DFT results

With r2SCAN+U, we obtain for NpV₂PoO₈ (#8) a number of 6d electrons per neptunium atom in filled states of 1.2, an occupied Np 6d band center relative to the valence band maximum of -5.39 eV, a number of 5f electrons per neptunium atom in filled states of 4.0, an occupied Np 5f band center relative to the valence band maximum of -0.51 eV, a number of 3d electrons per vanadium atom in filled states of 3.0 and an occupied V 3d band center relative to the valence band maximum of -5.07 eV.

Calculations on C₂₄H₄₀N₂Si₂ (#2) with r2SCAN+rVV10 yield a number of 2p electrons per nitrogen atom in filled states of 3.6, an occupied N 2p band center relative to the valence band maximum of -2.88 eV, a number of 1s electrons per hydrogen atom in filled states of 0.7, an occupied H 1s band center relative to the valence band maximum of -4.94 eV, a number of 3p electrons per silicon atom in filled states of 1.7 and an occupied Si 3p band center relative to the valence band maximum of -2.74 eV.

Calculations on BaSrMgSn (F-43m) with DFT (r2SCAN) yield a number of 5p electrons per barium atom in filled states of 6.0, a barycentre of the filled part of the Ba 5p band referenced to the Fermi energy of -14.24 eV, a number of 5s electrons per tin atom in filled states of 1.8, a barycentre of the filled part of the Sn 5s band referenced to the Fermi energy of -6.99 eV, a number of 5p electrons per tin atom in filled states of 4.1 and a barycentre of the filled part of the Sn 5p band referenced to the Fermi energy of -1.58 eV.

Calculations on Na₂PbTcCl₈ (#10) with r2SCAN+rVV10 yield a number of 6s electrons per lead atom in filled states of 2.0, an occupied Pb 6s band center relative to the valence band maximum of -6.41 eV, a number of 6p electrons per lead atom in filled states of 1.2, a number of 4d electrons per technetium atom in filled states of 5.1, an occupied Tc 4d band center relative to the valence band maximum of -3.61 eV and a number of 3p electrons per chlorine atom in filled states of 5.5.

With DFT (r2SCAN), we obtain for La₂Rh₃ZnSb₄ (#115) a number of 5d electrons per lanthanum atom in filled states of 2.2, a barycentre of the filled part of the La 5d band referenced to the Fermi energy of -2.53 eV, a number of 4f electrons per lanthanum atom in filled states of 0.2, a barycentre of the filled part of the La 4f band referenced to the Fermi energy of -1.60 eV, a number of 4d electrons per rhodium atom in filled states of 8.5 and a barycentre of the filled part of the Rh 4d band referenced to the Fermi energy of -2.61 eV.

With r2SCAN+rVV10, we obtain for Y₂TeS₂ (#164) a number of 4d electrons per yttrium atom in filled states of 1.8, a number of 5s electrons per tellurium atom in filled states of 1.7, an occupied Te 5s band center relative to the valence band maximum of -10.34 eV, a number of 5p electrons per tellurium atom in filled states of 4.7, an occupied Te 5p band center relative to the valence band maximum of -1.82 eV and a number of 3p electrons per sulfur atom in filled states of 4.7.

Calculations on Sc₆FeBi₂ (#189) with DFT (r2SCAN) yield a number of 6p electrons per bismuth atom in filled states of 4.0 and a barycentre of the filled part of the Bi 6p band referenced to the Fermi energy of -3.11 eV.

Calculations on YZn₃Mn₄O₁₂ (#204) with r2SCAN+U yield a number of 4d electrons per yttrium atom in filled states of 1.1, a barycentre of the filled part of the Y 4d band referenced to the Fermi energy of -4.21 eV, a number of 3d electrons per zinc atom in filled states of 9.9, a barycentre of the filled part of the Zn 3d band referenced to the Fermi energy of -5.92 eV, a number of 3d electrons per manganese atom in filled states of 4.8 and a barycentre of the filled part of the Mn 3d band referenced to the Fermi energy of -4.94 eV.